{"compound": "oxidation of the Ge–Si bond in SiGe (modeled by the cluster GeH(OH)2-SiH3) by H2O2 combined with HF in aqueous solution", "system": "3 more H2O in the explicit shell, preassociated etchant at 1 mol/L, alternative to the lowest route, oxidation via several elementary steps", "method": "ωB97M-V/SMD//B3LYP-D4", "remark": "this method missed its lab check; ωB97M-V's barriers for Ge and SiGe are far above those from measured etch rates", "activation free energy at 25 °C (largest rise from the reactants or any earlier minimum) [kJ/mol]": 79.3}
{"compound": "Ru", "space_group": "P63/mmc", "system": "randomly placed Mg atoms on Ru sites, 12.0 per 100 lattice sites, atoms at rest, averaged over directions", "method": "r2SCAN + Kubo-Greenwood on PBEsol geometries", "ρ0 [micro-ohm cm]": 66.0, "residual electrical resistivity normalized by defect concentration [μΩ cm per % of sites]": 5.5}
{"compound": "bare TiN(100)", "system": "C atom (in C4H12NSi; bonded to 2 H, N and C; one of 2 alike) of the adsorbed product of the step SiH2(NEt2)2 → SiH2(NEt2)* + NEt2*, coverage 0.86 per nm²", "method": "r2SCAN ΔSCF on r2SCAN+rVV10 geometries", "remark": "its lab check passed, but had no case like this; the program warned about the relaxation's electronic state; the product may have lower forms; the hole is probably overscreened in this small cell", "C 1s core-level binding energy relative to EF (calibrated against one experimental peak) [eV]": 287.12}
{"compound": "wurtzite GaN", "space_group": "P63mc", "system": "Al on Ga's site next to a vacancy of Ga, net spin 2 μB at charge +1 and 3 μB at charge 0, in a metastable form at charge +1", "method": "HISS", "remark": "may be a broken-symmetry spin state; the spin is unsure; the carrier's state changes on the way, so the curve is extrapolated; the carrier changes its orbital on the way; from an extrapolated curve; such barriers missed their lab check, and real ones can be far lower", "electron capture barrier Eb (classical, CCD, initial charge state q = +1) [eV]": 1.97}
{"compound": "hydroxylated anatase TiO2(001) surface with a terminal OH density of 4.7 nm⁻²", "system": "reaction O-Ti(OEt)3* + H2O → O-Ti(OH)(OEt)2* + EtOH (co-reactant's ligand exchange; following O-H* + Ti(OEt)4 → O-Ti(OEt)3* + EtOH; the grafted Ti is bonded to one O and one OH of the surface), 1.28 nm² simulation cell", "method": "r2SCAN+rVV10", "interatomic distance of the newly created Ti-O bond in the reaction product [Å]": 1.81}
{"compound": "reaction SiN(CH2CH(CH3)(O))(CH3)2* → dmap* + Si* on Ni(111)", "system": "dmap: 1-dimethylamino-2-propoxide", "method": "RPBE//rev-vdW-DF2", "remark": "not checked against measurements", "ΔEr (each adsorbed species calculated separately) [eV]": -0.11}
{"compound": "B migration along the Σ9 (221)[1-10] symmetrical tilt grain boundary in fcc Ir", "method": "DFT-r2SCAN", "remark": "this method missed its lab check", "Q = E_f + Em along [1-10] (E_f = 0 if no defect must form) [eV]": 0.31, "Q = E_f + Em along [11-4] (E_f = 0 if no defect must form) [eV]": 3.35, "minimum activation energy over directions, referenced to bulk diffusion [eV]": -2.09, "minimum Qgb plus segregation energy, relative to lattice diffusion [eV]": -3.83}
{"compound": "H-covered Ge(001)-2×1", "system": "reaction CH3(g) + H* → CH4(g) (abstraction by a radical) at a surface Ge atom, 2.56 nm² simulation cell", "method": "r2SCAN+rVV10", "remark": "not checked against measurements", "adsorption energy prior to reaction, negative for binding [eV]": -0.14, "reaction energy ΔE, separated reactants → separated products [eV]": -1.50, "pre-desorption reaction energy, from separated reactants to adsorbed products [eV]": -1.62, "energy cost of desorbing the gaseous product from the surface [eV]": 0.12}
{"compound": "2H-AlN", "system": "Al vacancy defect paired with a Ge substitutional on Al, charge +1, spin 3/2, about Cs symmetry, nucleus: N with 3 Al at 1.88 to 1.89 Å, with the most spin, mean of 2 alike", "method": "DFT-HSE06", "¹⁴N HFC principal value Aii (lowest in magnitude) [MHz]": -2.84, "intermediate-magnitude principal value of the ¹⁴N hyperfine tensor [MHz]": -2.86, "principal ¹⁴N hyperfine coupling constant of largest magnitude [MHz]": 34.3, "core-polarization correction to the ¹⁴N Fermi-contact hyperfine coupling [MHz]": -12.3}
{"compound": "the reaction SiH2Cl2* → SiHCl2* + H* on Si-terminated MnP-type RhSi(011) (axes b < a < c) precovered with 4.4 CH2CHCH2 per nm²", "system": "1.58 nm² cell", "method": "optB88-vdW//rev-vdW-DF2", "remark": "not checked against measurements; the layer rearranges into a higher form than its reference, and a lower one may exist", "ΔEr (each adsorbed species calculated separately) [eV]": -0.13}
{"compound": "InGaZnO4 (R3m) with Sb on 25% of the Ga sites (3.1×10²¹ cm⁻³)", "system": "crystal with Ga and Zn in separate layers, periodic array of neutral dopants, at the undoped r2SCAN lattice, site symmetry m, no spin-orbit coupling", "method": "TASK on r2SCAN geometries", "remark": "not checked against measurements; other states lie between the host-like edges", "calculated change in the gap between the host-like VBM and CBM on doping [eV]": 0.847}
{"compound": "dissociation of adsorbed Si2H6 into 2 SiH3* on Ni/Si-terminated NiSi(111) precovered with 2.6 PF3 nm⁻²", "system": "periodic surface cell of 1.16 square nanometres", "method": "harmonic transition-state theory on RPBE//rev-vdW-DF2", "remark": "the surface itself rearranges; the layer rearranges into a higher form than its reference, and a lower one may exist; the reactant is unbound in this method, so this means little", "log10 of the forward rate coefficient in s⁻¹ at 200 °C": -0.8, "log10 of the forward rate coefficient in s⁻¹ at 300 °C": 1.3, "log10 of the forward rate coefficient in s⁻¹ at 400 °C": 2.7}
{"compound": "hydroxylated hexagonal La2O3(0001), with 10.0 OH per nm²", "system": "C atom (in C6H17HfN2O; bonded to 2 H, N and C; one of 2 alike) of the adsorbed product of the step O-Hf(NEtMe)3* + H2O → O-Hf(NEtMe)2(OH)* + HNEtMe (earlier: Hf(NEtMe)4 binds at O-H and loses NEtMe as HNEtMe), coverage 0.83 per nm²", "method": "r2SCAN ΔSCF on r2SCAN+rVV10 geometries", "remark": "not checked against measurements; one of several forms of this termination; the surface is metastable, as it has a lower form; the product may have lower forms; a little less sure, as it converged slowly", "ΔBE(C 1s) vs. gas-phase TEMAHf (reference C bonded to 2 H, N and C) [eV]": -1.42, "C 1s final-state shift ΔEfs, referenced to C bonded to 2 H, N and C in the free Hf(NEtMe)4 molecule [eV]": -0.71}
{"compound": "thermal ALD of ZrAl3 on Al-terminated D023-ZrAl3(110) from Zr(N(CH3)2)3Cp, then Al(CH3)2Cl, then H2", "system": "doses: 10 Pa for 2 s then 100 Pa for 10 s then 100 Pa for 10 s, with 5 s purges", "method": "a mean-field microkinetic model on rev-vdW-DF2 (worse than guessing on published processes)", "remark": "this model missed its lab check; the model has no sink for the precursor's carbon, so any that stays limits growth; no growth of ZrAl3, with solid C favoured; that may be false, as this functional puts deposition too far uphill", "net growth per cycle (GPC) of Al at 200 °C [atoms/nm²]": 0.00, "net growth per cycle (GPC) of Zr at 200 °C [atoms/nm²]": 0.00}
{"compound": "the aqueous cleavage of the Si-O bond of Si-OH at a corner of the cage Si4O6, whose other corners bear H (a cluster model of SiO2) by water (helped by H3PO4)", "system": "3 further explicit waters, etchant at 1 mol/L, associative path", "method": "ωB97M-V/SMD//B3LYP-D4", "remark": "this method missed its lab check", "Gibbs free energy of the reactant complex relative to the separated reactants at 25 °C [kJ/mol]": 14.9, "Gibbs energy of activation Δ‡G for TS1 measured from the isolated reactants (formation of the Si-O bond, 25 °C) [kJ/mol]": 49.0, "Gibbs free energy of the first intermediate (adduct) relative to the separated reactants at 25 °C [kJ/mol]": 36.0, "Gibbs free energy change for forming the third intermediate (adduct) from the isolated reactants at 25 °C [kJ/mol]": 37.0, "G(TS4) − G(separated reactants) for Si-O cleavage at 25 °C [kJ/mol]": 47.4, "relative free energy of the product complex (PC) at 25 °C, with the sum of the isolated reactants set to zero [kJ/mol]": 18.2}
{"compound": "shorted Hf0.5Zr0.5O2 FeCAP (Pca21 phase, (001) orientation) with RuAl(110) on both sides", "system": "8 cation planes thick, ordered alloy, CsCl-type RuAl strained to fit the film, abrupt single-domain model, polarization counted from cubic fluorite, with 1/2 N added for each outermost cation at its top interface, polarized away from the top interface, at the interface that the polarization points toward", "method": "r2SCAN+rVV10", "remark": "not checked against measurements; the film reconstructed here", "2D density of Zr(film)···Al(electrode) close contacts [per nm²]": 6.3, "minimum distance between Zr in the film and Al in the electrode [Å]": 2.79, "mean contact distance between the film's zirconium and the electrode's aluminum atoms [Å]": 3.05, "2D density of Hf(film)···Al(electrode) close contacts [per nm²]": 6.3, "minimum distance between Hf in the film and Al in the electrode [Å]": 2.81, "mean contact distance between the film's hafnium and the electrode's aluminum atoms [Å]": 3.18}
{"compound": "(111) face of silicon in which each topmost atom carries one CH3", "system": "reacted XeF2 (split into Xe (with no bond to the surface), CH3F (with CH3 from the slab, with no bond to the surface) and F (on Si)), coverage = 0.87/nm2", "method": "r2SCAN on r2SCAN+rVV10 geometries", "remark": "other products may be lower", "change in the vacuum energy level from the adsorbate-free to the adsorbate-covered surface [eV]": 0.05}
{"compound": "the reaction HfCl4* + SiCl3* → HfCl3* + SiCl4* on Si-terminated HfSi(210) (axes b < c < a)", "method": "harmonic transition-state theory on RPBE//rev-vdW-DF2", "remark": "further bonds break past the saddle", "log10 of the forward rate constant in site⁻¹ s⁻¹ at 200 °C and unit coverages": -10.6, "log10 of the forward rate constant in site⁻¹ s⁻¹ at 300 °C and unit coverages": -6.6, "log10 of the forward rate constant in site⁻¹ s⁻¹ at 400 °C and unit coverages": -3.8, "log10 of the reverse rate coefficient in s⁻¹ per surface site at 300 °C, for unit coverages of the reacting species": 6.9}
{"compound": "ZrSiO4", "space_group": "I41/amd", "system": "F on O's site next to a vacancy of O, charge -2, spin 1/2, about Cs symmetry", "method": "DFT-HSE06", "sum of F atomic spin populations [electrons]": 0.00, "sum of O atomic spin populations [electrons]": 0.24, "sum of Si atomic spin populations [electrons]": 0.18, "sum of Zr atomic spin populations [electrons]": 0.59}
{"compound": "hydroxylated MgO(111), with 13.1 bridging OH per nm²", "system": "surface Mg atom (bonded to 5 O, and to F of the adsorbate; 1.1 Å below the adsorbate-free surface's top heavy atom; Mg-O 1.99 to 2.16 Å, Mg-adsorbate F 1.96 Å) beside reacted WF6 (split into F5OW (with O from the slab, with no bond to the surface) and F (on Mg)), coverage 1.09 per nm²", "method": "r2SCAN ΔSCF on r2SCAN+rVV10 geometries", "remark": "its lab check passed, but had no case like this; other products may be lower", "ΔBE(Mg 2p3/2) vs. the substrate peak [eV]": 0.40, "initial-state term of ΔEB(Mg 2p3/2) relative to the substrate line [eV]": 0.23, "Mg 2p3/2 final-state shift vs. the substrate line [eV]": 0.17}
{"compound": "SiHI2 adsorbed on the silicon-terminated (112) face of tetragonal MoSi2 already covered with 14.5 fluorine atoms per square nanometer", "system": "periodic surface cell of 1.24 square nanometres", "method": "rev-vdW-DF2", "remark": "this method missed its lab check on clean surfaces; the surface itself rearranges; the layer rearranges into a higher form than its reference, and a lower one may exist; an adsorbed state may be short-lived; the layer has a lower arrangement that the search missed; may include a further rebuilding of the surface", "formation energy referenced to gas-phase HI, SiH4 and H2 [eV]": -1.63, "adsorption energy difference from the bare surface (positive if weaker) [eV]": 1.04}
{"compound": "aqueous cleavage of the Si-P bond of SiH2(OH)-PH2 (a cluster model of phosphorus-doped silicon) by HF with H3O⁺", "system": "reactants plus 3 explicit H2O, preformed etchant complex conc. 1 M, associative mechanism", "method": "ωB97M-V/SMD//B3LYP-D4", "remark": "this method missed its lab check", "reactant complex (RC) electronic energy relative to infinitely separated reactants [kJ/mol]": -30.8, "electronic energy of TS1 (Si–F bond formation and 2 H transfers) relative to the separated reactants [kJ/mol]": -8.0, "electronic energy of INT1 (adduct) relative to the isolated reactants [kJ/mol]": -54.1, "electronic energy of the second transition state (hydrogen transfer) with respect to the isolated reactants [kJ/mol]": -10.5, "relative electronic energy of the second intermediate (adduct, separated reactants set to zero) [kJ/mol]": -48.5, "ΔE(IM3, adduct) relative to separated reactants [kJ/mol]": -70.4}
{"compound": "amorphous indium-zinc oxide (2:1 In:Zn)", "system": "In atom (with a share of the trapped electrons; neighbours O at 2.15, 2.17, 2.19 and 2.33 Å; nearest metal In at 2.78 Å; 1.99 Å from the defect) at an O vacancy holding one H (charge -1; as H on metal; the missing O was bonded to 2 In and 1 Zn; nearest metals In at 1.4 Å, In at 2.0 Å, Zn at 3.1 Å, Zn at 3.2 Å and In at 3.7 Å)", "method": "DFT-r2SCAN", "remark": "such values missed their lab check, which had only other elements; a learned potential made the glass; metals trap two of the electrons, and in HSE06 such forms are almost never as stable as charge +1; includes a lasting rearrangement of the glass", "¹¹⁵In NMR quadrupolar coupling parameter C_Q [MHz]": -306, "ηQ": 0.49}
{"compound": "SiO2/Si0.75Ge0.25(001) interface with the Si0.75Ge0.25 strained to Si", "system": "Si dangling bond (backed by two Si and one Ge, a model of the Pb1 centre) near the interface, 1.0 Å into the Si0.75Ge0.25 from interface 1, total charge 0, reaction: Si• + NH3 → Si-NH2 + H", "method": "LC-ωPBE", "remark": "one path at one site in one model; the bonds that change differ from those named; the released atom ends up bonded, not free; not checked against measurements", "formation energy of the initial state from the neutral dangling bond and gas-phase NH3 [eV]": 0.09, "energy of the transition state with respect to the neutral dangling bond plus free NH3 [eV]": 1.98}